First-principles data

Within HSE06-D3(BJ)//r2SCAN+rVV10, the reaction O-H* + O-MoO2Cl* → (O)2MoO2* + HCl (later ligand exchange; following O-H* + MoO2Cl2 → O-MoO2Cl* + HCl; the grafted Mo is bonded to two O of the surface) on monoclinic HfO₂(1̄11) ALD starting surface with 2.3 terminal hydroxyls and 2.3 bridging hydroxyls (OH) per nm² (slab model with a 1.31 nm² lateral cell) (remark: r2SCAN+rVV10 missed its lab check on barriers; a higher saddle may lie on the way; a lower path may exist; the saddle may be that of another motion) is found to have an energy barrier of 3.22 eV and a reverse barrier from an intermediate of 0.39 eV. The reaction NH3(g) → NH2* + H* (dissociative adsorption; NH2 goes to the Si atom and H to the C atom) at an atom of a step's edge and a top atom bonded to it (bare Si and bare C) on H-precovered 4H-SiC(0001̄) surface with bilayer steps, bare only where the reaction needs open sites (slab model with a 2.62 nm² lateral cell) was studied in rev-vdW-DF2//r2SCAN+rVV10 (remark: r2SCAN+rVV10 missed its lab check on barriers), where its transition-state energy relative to the adsorbed state equals 0.51 eV, its apparent activation energy (TS relative to the separated reactants) equals -0.78 eV and its reverse barrier equals 2.32 eV. Within HSE06-D3(BJ)//r2SCAN+rVV10 with a ωB97M-V cluster correction, the etch step Br2(g) → Br (held as an anion, near the surface but with no covalent bond to it) + Br (on its neighbour Si and the site's own Si), with the surface's Si-Si (the named bond) parted (the first reaction of Br2 near the Si-Si back bond of (*Si)2SiBr2; once the site has reacted with 1 Br2) on (2×1) Si(100) with Br on every dimer atom, one each (periodic surface cell, 1.18 nm² in area) (remark: r2SCAN+rVV10 missed its lab check on barriers; another bond may react more easily; includes the strain of a crowded layer; one ligand starts as a bridge to another atom) is found to have a ΔE‡ relative to the adsorbed state of 1.64 eV, an energy of the transition state relative to the isolated reactants of 1.41 eV, a reverse barrier of 0.38 eV and a maximum energy climb along the reaction path, from any state to a later one of 1.64 eV. Within PBE0-D3(BJ) on r2SCAN+rVV10 geometries, the reaction P-O + H2O → P-OH + H-O of one molecule with one P-O bond in phosphosilicate glass with one P to eight Si (modelled as Si32P4O74) (at one 1.54 Å bond picked as typical, with the attacked P bonded to 4 O, and the leaving O to 1 P and 1 Si at an angle of 157° to the bond) (remark: barely checked against measurements; the glass is a bond-switching model; other bonds change too; probably about 0.2 eV too low, to judge by coupled cluster on molecules; the highest of 2 saddles; the H passes by way of another atom; includes the molecule's move from another atom, where it may react more easily; a higher saddle may lie on the way) is found to have a barrier to reaction from the molecule's energetically most favourable state beside the bond of 1.12 eV. The reaction aniline → NHPh* + H* (by N-H scission, opening one of the surface's Si-O bonds) on SiO₂(101) (α-cristobalite, 4.9 Si-H/nm²) (1.63 nm² of surface per supercell) was studied in rev-vdW-DF2//r2SCAN+rVV10 (remark: r2SCAN+rVV10 missed its lab check on barriers), where its ΔE‡ (from the adsorbed state) equals 1.86 eV and its apparent barrier (transition state vs. separated reactants) equals 1.44 eV. Within HSE06-D3(BJ)//r2SCAN+rVV10, the ligand transfer F* + Si(CH3)4 → CH3* + SiF(CH3)3, which hands CH3 to a top Hf atom (originally bonded to 6 F) on amorphous HfF4 (1.39 nm² cell) (remark: r2SCAN+rVV10 missed its lab check on barriers; one site of one small amorphous model; the barrier may be largely the molecule's release from another site) is found to have a ΔE‡ relative to the adsorbed state of 1.39 eV, an energy of the transition state relative to the isolated reactants of 0.85 eV, a reverse activation barrier relative to the adsorbed products of 1.15 eV and an Ea,overall (largest rise from any state to a later one, incl. desorption) of 1.39 eV. The etch step (*Ge)2(*SiH)GeH + HF(g) + HF(g) → (*Ge)2(*SiH)GeF + HF(g) + H2(g) (HF replacing H, with a second HF as the proton's relay) on Si0.5Ge0.5(100)-(2×1), with one H on each dimer atom (1.22 nm² cell) was studied in RPBE//r2SCAN+rVV10 (remark: r2SCAN+rVV10 missed its lab check on barriers; one random arrangement of the alloy), where its ΔE‡ relative to the adsorbed state equals 1.12 eV, its energy of the transition state relative to the isolated reactants equals 1.07 eV and its reverse barrier from an intermediate equals 1.53 eV. Within RPBE//r2SCAN+rVV10, the etch step *RhBr + *Br → RhBr2(g) (the Rh is an adatom, and takes Br from the terrace) on (111) surface of rhodium carrying 4.0 Br per nm² on the terrace (periodic surface cell, 0.99 nm² in area) (remark: not checked against measurements; a higher saddle may lie on the way; another form of the site takes a further ligand with no barrier; its electronic state is in doubt; r2SCAN+rVV10's magnetism here may be an artefact) is found to have a reaction barrier of 0.09 eV and a reverse activation barrier relative to the adsorbed products of 0.44 eV. Within rev-vdW-DF2//r2SCAN+rVV10, the reaction C2H5O* + H2O → EtOH + OH* at a full inhibitor layer of ethanol (bound by EtOH + OH* → C2H5O* + H2O; 4.1 per nm²) on amorphous TiO2 with 4.1 OH per nm² (1.46 nm² cell) (remark: r2SCAN+rVV10 missed its lab check on layers' densities and losses; one patch of a glass that a learned potential made) is found to have a ΔE‡ (from the adsorbed state) of 0.78 eV, an apparent barrier (transition state vs. separated reactants) of 0.07 eV, a reaction energy to the adsorbed products, relative to the separated reactants of -0.21 eV, an E(separated products) − E(separated reactants) of 0.36 eV and a desorption energy E_des of the gas-phase product of 0.58 eV. The reaction APTES → C9H22NO3Si* + H* (by C-H scission; APTES = (3-aminopropyl)triethoxysilane) on clean W(110) surface (1.13 nm² of surface per supercell) was studied in RPBE//r2SCAN+rVV10 (remark: r2SCAN+rVV10 missed its lab check on barriers), where its ΔE‡ (from the adsorbed state) equals 0.56 eV and its apparent barrier (transition state vs. separated reactants) equals 0.65 eV. The reaction O-H* + O-SiHCl2* → (O)2SiHCl* + HCl (later ligand exchange; following O-H* + SiHCl3 → O-SiHCl2* + HCl; the grafted Si is bonded to one O of the surface) on hydroxyl-terminated α-Al₂O₃(0001), 15.3 bridging OH per nm² (slab model with a 1.37 nm² lateral cell) was studied in r2SCAN+rVV10 (remark: this method missed its lab check on barriers), where its energy barrier equals 0.48 eV, its Ea,rev (from adsorbed products) equals 0.18 eV and its Ea,overall incl. desorption (largest energy increase from any state to a later one) equals 0.64 eV. The reaction HfCl4 → HfCl3* + Cl* on Ru(0001), with a full layer of H in fcc hollows (1.01 nm² cell) was studied in optB88-vdW//r2SCAN+rVV10 (remark: r2SCAN+rVV10 missed its lab check on barriers), where its ΔE‡ (from the adsorbed state) equals 1.12 eV and its apparent barrier (transition state vs. separated reactants) equals 0.58 eV. The ligand transfer F* + SiCl4 → Cl* + SiFCl3, which hands Cl to a top Zn atom (originally bonded to 4 F and 1 O) on fluorinated hexagonal wurtzite (P6_3mc) ZnO(101̄0) with 11.9 F/nm² (periodic surface cell, 1.34 nm² in area) was studied in HSE06-D3(BJ)//r2SCAN+rVV10 (remark: r2SCAN+rVV10 missed its lab check on barriers; the surface is metastable, as it has a lower form), where its ΔE‡ relative to the adsorbed state equals 0.61 eV, its energy of the transition state relative to the isolated reactants equals 0.05 eV, its reverse activation barrier relative to the adsorbed products equals 1.60 eV and its Ea,overall (largest rise from any state to a later one, incl. desorption) equals 0.61 eV. The reaction iPrOH → C3H7O* + H* (by C-H scission; iPrOH = isopropanol) on clean Cu(111) surface (0.88 nm² of surface per supercell) was studied in r2SCAN+rVV10 (remark: this method missed its lab check on barriers; a structure isn't fully relaxed), where its ΔE‡ (from the adsorbed state) equals 1.33 eV and its apparent barrier (transition state vs. separated reactants) equals 0.62 eV. The reaction N-H* + SiH3Cl → N-SiH3* + HCl on a-Si₃N₄ surface bearing 4.3 NH₂ groups and 4.3 NH groups per nm² (1.16 nm² of surface per supercell) was studied in rev-vdW-DF2//r2SCAN+rVV10 (remark: r2SCAN+rVV10 missed its lab check on barriers; its edge-sharing tetrahedra may be unusually reactive; one patch of a glass that a learned potential made; the slab has a lower form), where its ΔE‡ (from the adsorbed state) equals 0.66 eV and its apparent barrier (transition state vs. separated reactants) equals -0.15 eV. Within optB88-vdW//r2SCAN+rVV10, the reaction Ru(tmm)(CO)3 → Ru(tmm)(CO)2* + CO* (Ru(tmm)(CO)3 = tricarbonyl(trimethylenemethane)ruthenium) at a full inhibitor layer of acetylacetone (enol) (bound by Hacac → C5H7O2* + ½ H2; 3.4 per nm²) on clean (100) surface of TiN (1.78 nm² of surface per supercell) (remark: not checked against measurements; from a constrained structure, not a true saddle; its electronic state is in doubt) is found to have a ΔE‡ (from the adsorbed state) of 3.39 eV.